- LiYC6Te2 (P21/m, #11): r2SCAN+rVV10 magnetization M 0.00 μ_B/atom
- CoNi2 (P-3m1): DFT-r2SCAN magnetization M 1.09 μ_B/atom
- K3BiO3 (I-43m, #217): r2SCAN+rVV10 magnetization M 0.00 μ_B/atom
- YNiSn3 (Cmmm, #65): DFT-r2SCAN magnetization M 0.00 μ_B/atom
- ZrTaN2 (R-3m): DFT-r2SCAN magnetization M 0.00 μ_B/atom
- Na2Y2Hg3 (P4mm, #99): r2SCAN+rVV10 magnetization M 0.00 μ_B/atom
- CdZnS2 (R32): r2SCAN+rVV10 magnetization M 0.00 μ_B/atom
- IrAg27Al4 (Pm-3m): DFT-r2SCAN magnetization M 0.00 μ_B/atom
- Cu2AuSbSe4 (I-42m, #121): r2SCAN+rVV10 magnetization M 0.00 μ_B/atom
- Mg2Ni2Zn (I4/mmm, #139): DFT-r2SCAN magnetization M 0.00 μ_B/atom
- LuCdAsSe (Pnma, #62): r2SCAN+rVV10 magnetization M 0.00 μ_B/atom
- Sc4AsSe4 (I4/m, #87): DFT-r2SCAN magnetization M 0.00 μ_B/atom